{"compound": "Rh4Co", "space_group": "C2/m, #12", "system": "(001) face, 11.2 Å thick", "method": "EV93", "remark": "doubtful", "E_vac − E_F [eV]": 4.27}
{"compound": "Ga2GeO5", "space_group": "Pnnm, #58", "system": "substitutional Be impurity at the Ge site, 1 of 4 replaced", "method": "DD-PBE0", "theoretical widest DOS gap near the Fermi level E_F [eV]": 2.072, "theoretical occupied-unoccupied gap [eV]": 2.008, "net magnetic moment of the simulation cell (spin only) [μB]": 2, "highest spin magnetic moment among all atomic sites [μB]": 0.805}